crystal & system & functional & remark & result \\
\hline
H-covered InN(000-1) & reaction Ga(CH3)3(g) + H* → Ga(CH3)2* + CH4(g) (exchange with a surface group; the molecule's C atom bonds to the surface group's H atom, and the rest of the molecule stays on the surface) at a surface N atom, H on three top atoms in four, 1.30 nm² cell & HSE06-D3(BJ)//r2SCAN+rVV10 & not checked against measurements & energy of adsorption before reaction, with negative values for bound states -2.02 eV; reaction energy from separated reactants to separated products -0.84 eV; reaction energy to the adsorbed product state, referenced to the separated reactants, before desorption -1.09 eV; energy of desorption of the gaseous product 0.24 eV \\
polar orthorhombic (Pca21) HfO2 with N on 3.12% of the anion sites and compensating vacancies on 1.56% of the O sites & (111) film at 0% biaxial strain, Hf32O61N2 cell, uniform polarization reversal through the tetragonal structure & r2SCAN+rVV10 & - & mean anion displacement between the two polarization states, relative to the cations 0.539 angstrom; path-averaged Z* per anion -1.96 e \\